La6YS8 [Fm-3m] | linear response in r2SCAN | electron-phonon coupling constant λ (r2SCAN): 0.27
Hf6Te2S [P-3m1] | linear response in r2SCAN | electron-phonon coupling constant λ (r2SCAN): 0.21
Cd₂Pt₅Ti [P4/mmm] | linear response in r2SCAN | electron-phonon coupling constant λ (r2SCAN): 0.19
CaN₂Ta [R3̄m] | linear response in r2SCAN | electron-phonon coupling constant λ (r2SCAN): 1.22
AgCdCu₄Se₄Sn₂Te₄ [P4̄2m] | linear response in r2SCAN | electron-phonon coupling constant λ (r2SCAN): 0.14
BiHg₄Ra₈Sn₃ [P4/mmm] | linear response in r2SCAN | electron-phonon coupling constant λ (r2SCAN): 0.63
GeRh₂ [Fm3̄m] | linear response in r2SCAN | electron-phonon coupling constant λ (r2SCAN): 0.36
GeNd₂Se [P4/mmm] | linear response in r2SCAN | electron-phonon coupling constant λ (r2SCAN): 0.15
Ac₃Pd₄ [R3̄] | linear response in r2SCAN | electron-phonon coupling constant λ (r2SCAN): 0.44
MoN₄V₃ [P6̄m2] | linear response in r2SCAN | electron-phonon coupling constant λ (r2SCAN): 0.13
Cu₃GeSe₄ [I4̄2m] | linear response in r2SCAN | electron-phonon coupling constant λ (r2SCAN): 0.25
BaNa₃O₁₂Ta₄ [Im3̄] | linear response in r2SCAN | electron-phonon coupling constant λ (r2SCAN): 0.21
RaAg [Cmcm] | linear response in r2SCAN | electron-phonon coupling constant λ (r2SCAN): 0.29
Pd3Se4 [C2/m] | linear response in r2SCAN | electron-phonon coupling constant λ (r2SCAN): 0.48
ScHf3C4 [Pm-3m] | linear response in r2SCAN | electron-phonon coupling constant λ (r2SCAN): 0.24
ScHf3N4 [R-3m] | linear response in r2SCAN | electron-phonon coupling constant λ (r2SCAN): 0.70